According to r²SCAN-D4//ωB97X-D3(BJ), the gas-phase dissociative ionization e⁻ + Pd(allyl)H → Pd(allyl) + H⁺ + 2 e⁻ (remark: not checked against measurements) has a minimum energy thermochemically required for the reaction at 0 K of 16.47 eV.
At the PBE0-D3(BJ)//ωB97X-D3(BJ) level, electron-impact dissociative attachment of SnH2Cl2 gas forming SnHCl2 and H⁻ (remark: not checked against measurements) shows a minimum energy thermochemically required for the reaction at 0 K of 2.32 eV.
At the r²SCAN-D4//ωB97X-D3(BJ) level, the gas-phase dissociative electron attachment e⁻ + 2-C5F8 → CF3CCCF2⁻ + CF3 (parent molecule: octafluoro-2-pentyne) (remark: not checked against measurements) shows a minimum energy thermochemically required for the reaction at 0 K of 1.06 eV.
At the PBE0-D3(BJ)//ωB97X-D3(BJ) level, the gas-phase dissociative ionization e⁻ + WCl3(OH) → WCl3 + OH⁺ + 2 e⁻ (remark: not checked against measurements) shows a minimum energy thermochemically required for the reaction at 0 K of 17.04 eV.
At the r²SCAN-D4//ωB97X-D3(BJ) level, dissociative electron ionisation of an isolated MoHCl molecule giving neutral MoCl, H⁺ and 2 outgoing electrons (remark: not checked against measurements) shows a minimum energy thermochemically required for the reaction at 0 K of 16.05 eV.
According to B2GP-PLYP-D3(BJ)//ωB97X-D3(BJ), the gas-phase dissociative ionization e⁻ + PtOCl2 → PtOCl + Cl⁺ + 2 e⁻ (remark: not checked against measurements; a ground state's spin is unsure) has a minimum energy thermochemically required for the reaction at 0 K of 15.08 eV.
At the ωB97M-V//ωB97X-D3(BJ) level, the polar dissociation of an isolated WO2(NH2) molecule to WO(NH2)⁺ and O⁻ by electron impact (remark: not checked against measurements; a ground state's spin is unsure) shows a minimum energy thermochemically required for the reaction at 0 K of 13.63 eV.
At the ωB97M-V//ωB97X-D3(BJ) level, the gas-phase dissociative electron attachment e⁻ + ZnEt(NEt2) → ZnEt⁻ + NEt2 (remark: not checked against measurements) shows a minimum energy thermochemically required for the reaction at 0 K of 2.23 eV.
According to ωB97M-V//ωB97X-D3(BJ), the gas-phase dissociative electron attachment e⁻ + CHF2O → HCOF + F⁻ (parent molecule: difluoromethoxy radical) (remark: not checked against measurements) has a minimum energy thermochemically required for the reaction at 0 K of -2.18 eV.
According to ωB97M-V//ωB97X-D3(BJ), the gas-phase dissociative electron attachment e⁻ + MnCp(NH2) → Mn(NH2)⁻ + Cp (remark: not checked against measurements) has a minimum energy thermochemically required for the reaction at 0 K of 2.48 eV.
According to B2GP-PLYP-D3(BJ)//ωB97X-D3(BJ), the gas-phase dissociative electron attachment e⁻ + BH(OtBu) → BH + OtBu⁻ (remark: not checked against measurements) has a minimum energy thermochemically required for the reaction at 0 K of 3.47 eV.
At the PBE0-D3(BJ)//ωB97X-D3(BJ) level, gas-phase RhH(PF3)3⁺ production via e⁻ + RhH(PF3)4 → RhH(PF3)3⁺ + PF3 + 2e⁻ (remark: not checked against measurements) shows a minimum energy thermochemically required for the reaction at 0 K of 9.71 eV.
According to PBE0-D3(BJ)//ωB97X-D3(BJ), the gas-phase dissociative electron attachment e⁻ + ReI3 → ReI2⁻ + I (remark: not checked against measurements) has a minimum energy thermochemically required for the reaction at 0 K of 0.05 eV.
At the B2GP-PLYP-D3(BJ)//ωB97X-D3(BJ) level, the polar dissociation of an isolated C2F3Cl molecule to CF2CCl⁺ and F⁻ by electron impact (parent molecule: chlorotrifluoroethylene) (remark: not checked against measurements; a ground state's spin is unsure) shows a minimum energy thermochemically required for the reaction at 0 K of 11.03 eV.
At the CCSD(T)//ωB97X-D3(BJ) level, F atom elimination from SiH2FI upon gas-phase electron capture to leave the SiH2I⁻ anion (remark: not checked against measurements) shows a minimum energy thermochemically required for the reaction at 0 K of 4.24 eV.
According to B2GP-PLYP-D3(BJ)//ωB97X-D3(BJ), Cl atom elimination from Se(CF3)Cl upon gas-phase electron capture to leave the Se(CF3)⁻ anion (remark: not checked against measurements) has a minimum energy thermochemically required for the reaction at 0 K of -0.39 eV.